Computed values

Formula	System	Functional	Remark	Result
non-crystalline In-Ga oxide of metal composition In:Ga = 1:5	O atom (neighbours Ga at 1.88 Å (which has 4 O), Ga at 1.88 Å (4 O), Ga at 1.94 Å (4 O); 2.22 Å from the defect) at an O vacancy (charge +2; the missing O was bonded to 2 In and 2 Ga; nearest metals Ga at 1.7 Å, Ga at 2.2 Å, In at 2.5 Å, In at 2.9 Å and Ga at 3.1 Å)	r2SCAN ΔSCF	not checked against measurements; a learned potential made the glass; includes a lasting rearrangement of the glass; without the cell's charged background, about 0.2 eV higher per unit of positive charge	O 1s core-level binding energy shift relative to the O average in the defect-free film 1.09 eV
In-Ga-Zn oxide (amorphous, 5:1:3 metal atomic ratio)	O atom (neighbours Zn at 1.93 Å (which has 4 O), Zn at 1.98 Å (4 O), Zn at 2.00 Å (4 O), In at 2.35 Å (5 O); 3.05 Å from the defect) at an O vacancy holding one H (charge +1; as H on metal; the missing O was bonded to 3 In and 1 Zn; nearest metals Zn at 1.9 Å, In at 2.1 Å, In at 2.2 Å, In at 2.8 Å and Zn at 3.0 Å)	r2SCAN ΔSCF	not checked against measurements; a learned potential made the glass; without the cell's charged background, about 0.2 eV higher per unit of positive charge	O 1s core-level binding energy shift relative to the O average in the defect-free film -0.32 eV
α-cristobalite SiO$_2$ (101) with silanol number α$_{OH}$ = 4.9 nm⁻² (single silanols)	O atom (in C4H12NO3Si; bonded to O and Si; accepting an H bond from O) of the adsorbed product of the step O-SiH2(NEt2)* + O3 → O-SiH(NEt2)(OOOH)* (earlier: SiH2(NEt2)2 binds at O-H and loses NEt2 as HNEt2), adsorbed at an areal density of 0.61/nm²	r2SCAN ΔSCF on r2SCAN+rVV10 geometries	not checked against measurements; the product may have lower forms; less sure, as electrons probably drifted into a level that the hole pulls down	O 1s core-electron binding energy shift (ΔCEBE) relative to O bound to O in an isolated O$_3$ molecule -3.00 eV; core-hole relaxation part of ΔE$_B$(O 1s) w.r.t. O bound to a neighbouring O in gas-phase O$_3$ -1.99 eV
hydroxyl-covered hexagonal La$_2$O$_3$(0001) bearing 10.0 OH groups per square nanometer	surface O atom (bonded to H and 2 La, and to Al of the adsorbate; 0.2 Å above the adsorbate-free surface's top heavy atom) beside the adsorbed product of the step O-H* + AlCl3 → O-AlCl2* + HCl, adsorbed at an areal density of 0.83/nm²	PBEsol ΔSCF on r2SCAN+rVV10 geometries	its lab check passed, but had no case like this; one of several forms of this termination; the surface is metastable, as it has a lower form; the substrate's O line converged slowly; the product may have lower forms; a little less sure, as it converged slowly	O 1s binding energy shift relative to the substrate peak 3.43 eV
HfO$_2$ on Si(001) with an interfacial SiO$_2$ layer	O atom (bonded to 1 Si at 1.67 Å and 2 Hf at 2.11 to 2.27 Å; 4.7 Å from the defect's centre; 0.4 Å into the amorphous SiO2 from the SiO2/HfO2 interface nearest the channel's upper face) at an O vacancy (charge +2; 0.5 Å into the amorphous SiO2 from the SiO2/HfO2 interface nearest the channel's upper face) in a stack	r2SCAN ΔSCF on HSE06 geometries	atoms' shifts narrowly missed their lab check; one small model of the interface; includes a wider rearrangement of the stack; the defect has rebonded away from its first site; a final state kept from drawing electrons into an empty level; not converged with the cell's size	O 1s core-level shift relative to the same atom in the defect-free structure 1.30 eV
amorphous Al$_2$O$_3$ film with Mo(110) top and bottom electrodes and 6.2 × 10¹⁴ cm⁻² of extra oxygen	O atom (bonded to 1 Al at 1.78 Å, 2 Mo at 2.02 to 2.15 Å and 1 La at 2.35 Å; bonded to the added La; 1.4 Å outside the electrode's outer plane) at La on Mo's site (0.6 Å outside the electrode's outer plane) in a stack	PBEsol ΔSCF on r2SCAN geometries	atoms' shifts narrowly missed their lab check; one small model of the interface; the stack has a lower, rebuilt form; the shift's zero is unsure by a few tenths of an eV	O 1s XPS chemical shift from the mean binding energy 3–5.5 Å from the metal electrode in defect-free amorphous Al$_2$O$_3$ -0.97 eV; O 1s ΔBE, initial-state part (ref. mean line 3–5.5 Å from the metal in defect-free a-Al$_2$O$_3$) 0.34 eV; final-state contribution to the O 1s core-level shift relative to the average line 3 to 5.5 Å from the metal in defect-free amorphous Al$_2$O$_3$ -1.31 eV
amorphous In-Ga oxide (In:Ga = 1:2)	O atom (neighbours Ga at 1.83 Å (which has 4 O), In at 2.06 Å (5 O), In at 2.15 Å (5 O)), defect-free, quenched sample 5	r2SCAN ΔSCF	not checked against measurements; a learned potential made the glass	O 1s core-level binding energy shift relative to the O average in the defect-free film 0.22 eV
(100)-oriented orthorhombic Hf$_{0.5}$Zr$_{0.5}$O$_2$ on amorphous SiO$_2$	O atom (bonded to 1 H at 0.96 Å, 2 Hf at 2.21 to 2.37 Å and 1 Zr at 2.29 Å; bonded to the added H; 4.5 Å into the orthorhombic Hf0.5Zr0.5O2 from the interface) at interstitial H (charge +1; 3.9 Å into the orthorhombic Hf0.5Zr0.5O2 from the interface) in a stack	r2SCAN ΔSCF on HSE06 geometries	atoms' shifts narrowly missed their lab check; one small model of the interface; the alloy is an ordered stand-in	O 1s CLS referenced to the mean line inside the orthorhombic Hf$_{0.5}$Zr$_{0.5}$O$_2$ without the defect 2.35 eV
non-crystalline In-Zn oxide of metal composition In:Zn = 1:5	O atom (neighbours Zn at 1.90 Å (which has 3 O), Zn at 1.94 Å (4 O), Zn at 1.98 Å (4 O), Zn at 2.03 Å (4 O); 3.02 Å from the defect) at an O vacancy (charge 0; the missing O was bonded to 1 In and 3 Zn; nearest metals In at 2.1 Å, Zn at 2.2 Å, Zn at 2.5 Å, Zn at 2.7 Å and Zn at 3.1 Å)	r2SCAN ΔSCF	not checked against measurements; a learned potential made the glass; it may ionize in a larger cell	O 1s core-level binding energy shift relative to the O average in the defect-free film 0.42 eV
W(110)–monoclinic HfO$_2$(010)–W(110) junction with O added at an areal density of 5.6 nm⁻²	O atom (bonded to 3 Hf at 2.02 to 2.12 Å; 2.2 Å from the defect's centre; 3.8 Å into the monoclinic HfO2(010) from the electrode's outer plane) at an O vacancy (1.9 Å into the monoclinic HfO2(010) from the electrode's outer plane) in a stack	PBEsol ΔSCF on r2SCAN geometries	atoms' shifts narrowly missed their lab check; one small model of the interface; the shift's zero is unsure by a few tenths of an eV	O 1s core-level binding-energy shift ΔE$_B$ from the mean peak position 3 to 5.5 Å from the metal in monoclinic HfO$_2$(010) with the defect absent -0.32 eV; initial-state contribution to the O 1s core-level shift relative to the average line 3 to 5.5 Å from the metal in defect-free monoclinic HfO$_2$(010) -0.13 eV; total minus initial-state O 1s binding-energy shift, both referenced to the average 3–5.5 Å from the metal in monoclinic HfO$_2$(010) without the defect -0.19 eV
amorphous HfO2 on amorphous InGa3Zn2O8	O atom (bonded to 1 Ga at 1.82 Å and 2 Zn at 1.84 to 1.93 Å; 4.4 Å from the defect's centre; 1.3 Å into the amorphous InGa3Zn2O8 from the interface) at an O vacancy with added N (charge -1; 1.0 Å into the amorphous HfO2 from the interface) in a stack	HSE06 ΔSCF	atoms' shifts narrowly missed their lab check; one small model of the interface	O 1s core-level shift relative to the same atom in the defect-free structure -0.13 eV
GeO$_2$/Ge(001) stack	O atom (bonded to 2 Ge at 1.72 to 1.79 Å with an angle of 136°; 4.2 Å from the defect's centre; 1.5 Å into the amorphous GeO2 from the interface) at interstitial H (charge -1; 3.9 Å into the amorphous GeO2 from the interface) in a stack	HSE06 ΔSCF	atoms' shifts narrowly missed their lab check; one small model of the interface; a bond of the stack has broken	O 1s BE shift (reference: mean peak position inside the amorphous GeO$_2$, defect absent) -1.09 eV
SiO2 on Si0.5Ge0.5(001) strained to Si	O atom (bonded to 2 Si at 1.62 to 1.65 Å with an angle of 150°; 3.2 Å from the defect's centre; 0.7 Å into the amorphous SiO2 from the interface) at a Si dangling bond (backed by three O) (charge 0; spin moment 1 μB; 3.2 Å into the amorphous SiO2 from the interface) in a stack	r2SCAN ΔSCF on HSE06 geometries	atoms' shifts narrowly missed their lab check; one small model of the interface; the alloy is an ordered stand-in; the mean of any spin-split line	O 1s BE shift (reference: mean peak position inside the amorphous SiO$_2$, defect absent) -0.64 eV
In-Ga-Zn oxide (amorphous, 3:2:1 metal atomic ratio)	O atom (neighbours In at 2.04 Å (which has 6 O), In at 2.07 Å (5 O), In at 2.12 Å (6 O); 2.58 Å from the defect) at an O vacancy (charge 0; the missing O was bonded to 3 In and 1 Ga; nearest metals Ga at 1.6 Å, In at 2.0 Å, In at 2.6 Å, In at 2.6 Å and In at 3.6 Å)	LAK ΔSCF on r2SCAN geometries	not checked against measurements; a learned potential made the glass	O 1s core-level binding energy shift relative to the O average in the defect-free film -0.26 eV
amorphous Al2O3 on amorphous InGa3Zn2O8	O atom (bonded to 3 Al at 1.79 to 1.97 Å; 3.6 Å from the defect's centre; 2.5 Å into the amorphous Al2O3 from the interface) at an O vacancy with added 2 H (charge +2; 0.1 Å into the amorphous Al2O3 from the interface) in a stack	r2SCAN ΔSCF on HSE06 geometries	atoms' shifts narrowly missed their lab check; one small model of the interface; includes a wider rearrangement of the stack	O 1s BE shift (reference: mean peak position inside the amorphous Al$_2$O$_3$, defect absent) 0.46 eV
a-HfO$_2$ on a-InGaZnO$_4$	O atom (bonded to 2 Ga at 1.88 to 2.06 Å, 1 In at 2.22 Å and 1 Zn at 2.29 Å; 4.7 Å from the defect's centre; 1.6 Å into the amorphous InGaZnO4 from the interface) at a Ga vacancy with added 2 H (charge -1; 4.0 Å into the amorphous InGaZnO4 from the interface) in a stack	PBEsol ΔSCF on HSE06 geometries	atoms' shifts narrowly missed their lab check; one small model of the interface; includes a wider rearrangement of the stack; the passivant doesn't stay bonded at the defect	O 1s core-level shift relative to the same atom in the defect-free structure 0.52 eV; contribution of initial-state effects to the oxygen 1s XPS shift compared with the same atom without the defect 0.78 eV; core-hole screening contribution to the O 1s shift with respect to the same atom in the absence of the defect -0.26 eV
amorphous In-Ga-Zn oxide (In:Ga:Zn = 2:1:3)	O atom (neighbours Zn at 1.94 Å (which has 4 O), Zn at 2.00 Å (4 O), In at 2.14 Å (5 O), Zn at 2.18 Å (4 O); 2.32 Å from the defect) at an O vacancy holding two H (charge 0; as two H on metals; the missing O was bonded to 3 In and 1 Zn; nearest metals In at 2.0 Å, Zn at 2.3 Å, In at 2.5 Å, In at 2.5 Å and Zn at 2.6 Å)	r2SCAN ΔSCF	not checked against measurements; a learned potential made the glass	O 1s core-level binding energy shift relative to the O average in the defect-free film -0.39 eV
ruthenium (0001) bearing a complete H adlayer in the fcc positions	O atom (in C8H21HfO4; bonded to H, C and Hf) of reacted Hf(OEt)4 (turned into C8H21HfO4 (with H from the slab, on Ru)), adsorbed at an areal density of 0.63/nm²	RPBE ΔSCF on r2SCAN+rVV10 geometries	not checked against measurements; other products may be lower	core-level O 1s binding-energy shift (relative to O bonded to C and Hf in gaseous Hf(OEt)4, a mean over 4 such atoms, after adding the adsorbate-free surface's work function) 1.53 eV
non-crystalline In-Zn oxide of metal composition In:Zn = 5:1	O atom (neighbours In at 2.07 Å (which has 5 O), In at 2.08 Å (5 O), In at 2.08 Å (6 O)), pristine, quenched model 6	HSE06 ΔSCF on r2SCAN geometries	not checked against measurements; a learned potential made the glass	O 1s core-level binding energy shift relative to the O average in the defect-free film -0.15 eV
non-crystalline Ga-Zn oxide of metal composition Ga:Zn = 5:1	O atom (neighbours Ga at 1.82 Å (which has 4 O), Ga at 1.95 Å (5 O), Ga at 1.96 Å (4 O); 3.38 Å from the defect) at an O vacancy holding one H (charge -1; as H on metal; the missing O was bonded to 2 Ga and 1 Zn; nearest metals Ga at 1.6 Å, Ga at 1.6 Å, Zn at 2.3 Å, Ga at 2.9 Å and Ga at 3.1 Å)	LAK ΔSCF on r2SCAN geometries	not checked against measurements; a learned potential made the glass; metals trap two of the electrons; without the cell's charged background, about 0.2 eV higher per unit of positive charge	O 1s core-level binding energy shift relative to the O average in the defect-free film -0.10 eV
amorphous Al2O3 on amorphous InGaZn4O7	O atom (bonded to 2 Al at 1.77 to 1.82 Å and 1 In at 2.32 Å; bonded to the added In; 1.8 Å into the amorphous Al2O3 from the interface) at In on Al's site (charge 0; 2.1 Å into the amorphous Al2O3 from the interface) in a stack	HSE06 ΔSCF	atoms' shifts narrowly missed their lab check; one small model of the interface	O 1s BE shift (reference: mean peak position inside the amorphous Al$_2$O$_3$, defect absent) 0.03 eV
a-Al$_2$O$_3$ on a-SiO$_2$	O atom (bonded to 2 Al at 1.68 to 1.70 Å with an angle of 164°; 3.0 Å from the defect's centre; 4.8 Å into the amorphous Al2O3 from the interface) at an O vacancy with added 2 H (charge 0; 2.2 Å into the amorphous Al2O3 from the interface) in a stack	PBEsol ΔSCF on HSE06 geometries	atoms' shifts narrowly missed their lab check; one small model of the interface	O 1s BE shift (reference: mean peak position inside the amorphous Al$_2$O$_3$, defect absent) -1.20 eV; O 1s core-level shift in the initial-state approximation, relative to the average for atoms inside the amorphous Al$_2$O$_3$ in the absence of the defect -1.12 eV; ΔBE(O 1s), final-state component, w.r.t. avg. BE inside defect-free a-Al$_2$O$_3$ -0.08 eV
amorphous HfO2 on monolayer WSe2	O atom (bonded to 3 Hf at 1.99 to 2.18 Å; 3.2 Å from the defect's centre; 6.3 Å into the amorphous HfO2 from the other interface) at an O vacancy (charge +2; 6.4 Å into the amorphous HfO2 from the interface) in a stack	r2SCAN ΔSCF on HSE06+D3(BJ) geometries	atoms' shifts narrowly missed their lab check; one small model of the interface; includes a wider rearrangement of the stack; an unsure alignment; atoms move off their sites; the defect has rebonded away from its first site	O 1s core-level shift relative to the same atom in the defect-free structure 0.50 eV
baddeleyite-type HfO$_2$	$\mathrm{Sr_{Hf}}$–$\mathrm{W_{Hf}}$, charge 0, atom: O with 1 W at 1.83 Å, 1 Hf at 2.21 Å and 1 Sr at 2.49 Å, 1.8 Å from the defect	r2SCAN ΔSCF	such values missed their lab check	O 1s XPS chemical shift vs. the equivalent site in the defect-free crystal 0.64 eV; O 1s binding energy minus its site-averaged value in the defect-free lattice 0.40 eV; O 1s BE shift due to initial-state effects, relative to the same lattice site in the pristine bulk 1.12 eV; final-state term of the O 1s CLS (referenced to the equivalent site in the defect-free bulk) -0.48 eV
In-Ga-Zn oxide (amorphous, 10:1:1 metal atomic ratio)	O atom (neighbours Ga at 1.85 Å (which has 4 O), Zn at 2.07 Å (5 O), In at 2.12 Å (4 O); 3.01 Å from the defect) at an O vacancy (charge 0; the missing O was bonded to 3 In and 1 Ga; nearest metals Ga at 1.7 Å, In at 1.9 Å, In at 2.4 Å, In at 2.9 Å and In at 3.5 Å)	HSE06 ΔSCF on r2SCAN geometries	not checked against measurements; a learned potential made the glass	O 1s core-level binding energy shift relative to the O average in the defect-free film 0.45 eV
clean (0001) surface of cobalt	O atom (in OH; bonded to H, and to 3 Co of the surface) of the adsorbed product of the step H2O → OH* + H* (H2O dissociates at a bond to H), adsorbed at an areal density of 1.19/nm²	PBEsol ΔSCF on r2SCAN+rVV10 geometries	not checked against measurements; the product may have lower forms	E$_B$(O 1s) + Φ(adsorbate-free surface) − E$_B$(O 1s of O bonded to 2 H in gas-phase H$_2$O) -3.08 eV
Mo(110)/m-HfO$_2$(010)/Mo(110) MIM stack	O atom (bonded to 4 Hf at 2.09 to 2.21 Å; 2.6 Å from the defect's centre; 4.0 Å into the monoclinic HfO2(010) from the electrode's outer plane) at interstitial O (1.5 Å outside the electrode's outer plane) in a stack	PBEsol ΔSCF on r2SCAN geometries	atoms' shifts narrowly missed their lab check; one small model of the interface; the shift's zero is unsure by a few tenths of an eV	O 1s core-level binding-energy shift ΔE$_B$ from the mean peak position 3 to 5.5 Å from the metal in monoclinic HfO$_2$(010) with the defect absent 0.49 eV; initial-state contribution to the O 1s core-level shift relative to the average line 3 to 5.5 Å from the metal in defect-free monoclinic HfO$_2$(010) 0.39 eV; total minus initial-state O 1s binding-energy shift, both referenced to the average 3–5.5 Å from the metal in monoclinic HfO$_2$(010) without the defect 0.10 eV
pristine InP(110)	O atom (in H2O; bonded to 2 H, and to In of the surface; donating an H bond to O) of reacted H2O2 (split into O (on P) and H2O (on In)), adsorbed at an areal density of 0.68/nm²	PBEsol ΔSCF on r2SCAN+rVV10 geometries	not checked against measurements; other products may be lower	O 1s core-level shift (CLS) referenced to the O with H and O as bonded neighbors in isolated gas-phase H$_2$O$_2$ -3.46 eV
non-crystalline Ga-Zn oxide of metal composition Ga:Zn = 2:1	hydroxyl's O at interstitial H (charge +1)	r2SCAN ΔSCF	a learned potential made the glass; without the cell's charged background, about 0.2 eV higher per unit of positive charge; some sites include a lasting rearrangement of the glass	mean shift in O 1s core-electron binding energy (ΔCEBE) across 32 sites, measured from the oxygen average in the defect-free film 1.27 eV; O 1s BE shift vs. the defect-free film's O mean (lowest of 32 sites) 0.41 eV; O 1s core-level shift (CLS) from the mean O 1s BE of the defect-free film, maximum across 32 sites 2.39 eV; O 1s XPS binding-energy shift from the element's average in the defect-free film (mean over the 12 sites 2-fold coordinated by Ga) 1.30 eV; O 1s core-level binding energy shift relative to the O average in the defect-free film, averaged over the 10 sites bonded to 1 Ga and 1 Zn 1.01 eV; O 1s core-level binding energy shift relative to the O average in the defect-free film, averaged over the 8 sites bonded to 1 Ga and 2 Zn 1.63 eV
SiO$_2$/Si(001) stack	O atom (bonded to 2 Si at 1.60 to 1.73 Å with an angle of 137°; 3.7 Å from the defect's centre; 0.2 Å into the amorphous SiO2 from the interface) at a regular Si-Si bond with added H (charge -1; 0.3 Å into the amorphous SiO2 from the interface) in a stack	r2SCAN ΔSCF on HSE06 geometries	atoms' shifts narrowly missed their lab check; one small model of the interface; the passivant doesn't stay bonded at the defect	O 1s core-level shift relative to the same atom in the defect-free structure -1.23 eV
amorphous Ga-Zn oxide (Ga:Zn = 1:2)	O atom (neighbours Zn at 1.97 Å (which has 4 O), Ga at 1.99 Å (4 O), Zn at 2.02 Å (4 O), Zn at 2.03 Å (4 O); 3.78 Å from the defect) at an O vacancy with one H 4.0 Å away (charge -1; as H on metal; the missing O was bonded to 1 Ga and 2 Zn; the metals nearest to the vacant site are Zn at 1.4 Å, Zn at 1.7 Å, Ga at 2.1 Å, Ga at 3.1 Å and Zn at 3.2 Å)	LAK ΔSCF on r2SCAN geometries	not checked against measurements; a learned potential made the glass; metals trap two of the electrons, and in HSE06 such forms are almost never as stable as charge +1; without the cell's charged background, about 0.2 eV higher per unit of positive charge	O 1s core-level binding energy shift relative to the O average in the defect-free film -0.05 eV
amorphous In-Ga-Zn oxide (In:Ga:Zn = 2:3:1)	random atom, defect-free	LAK ΔSCF on r2SCAN geometries	not checked against measurements; a learned potential made the glass	mean shift in O 1s core-electron binding energy (ΔCEBE) across 64 sites, measured from the oxygen average in the defect-free film -0.01 eV; O 1s BE shift vs. the defect-free film's O mean (lowest of 64 sites) -0.84 eV; O 1s core-level shift (CLS) from the mean O 1s BE of the defect-free film, maximum across 64 sites 0.91 eV; 1-standard-deviation spread of the O 1s XPS chemical shift over 64 sites 0.45 eV; O 1s core-level binding energy shift relative to the O average in the defect-free film, averaged over the 7 sites bonded to 2 Ga and 1 Zn -0.06 eV; O 1s core-level binding energy shift relative to the O average in the defect-free film, averaged over the 3 sites bonded to 2 Ga and 2 Zn 0.32 eV